First-principles data

| Formula | Space group | Method | μ0M [T] | Spin polarization ratio at the Fermi level [%] |
|---|---|---|---|---|
| HfTiZnAl | P4mm | r2SCAN | 0.19 | 15 |